Computed values

According to DFT-r2SCAN, intermetallic Y3RuIn2 (Cmmm, orthorhombic) has a mean Bader charge (Y) of 1.50 e, a mean Bader charge (Ru) of -2.03 e and a mean Bader charge (In) of -1.23 e.

According to r2SCAN+rVV10, NaCd2GaTe4 (I-42m) has a band centre from the valence band top (filled shells, Te 5s) of -10.60 eV, an electrons per atom (filled shells, Te 5p) of 4.8 and a band centre from the valence band top (filled shells, Te 5p) of -1.80 eV.